First-principles data

Calculations on monoclinic ordered CuSbSe<sub>0.75</sub>S<sub>0.25</sub>Te in No. 6 with r2SCAN+D3(BJ) (remark: doubtful: it includes the strain energy of another functional's geometry) yield an energy of mixing from CuSbSeTe and CuSbSTe in the R-3m structure of 0.277 meV/atom.